{"formula": "TaNb2CrN2", "sg": "P4/nmm", "case": "Mn substituting for Cr, 1 in 8", "xc": "r²SCAN+rVV10", "substitution energy [eV]": 0.3}